HSE06 gives CaZnPCl [P63mc] a formation energy per atom of -1.4 eV atom⁻¹.
r2SCAN gives ZnRh₂Li [Fm3̄m, #225] a formation energy per atom of -0.2 eV atom⁻¹.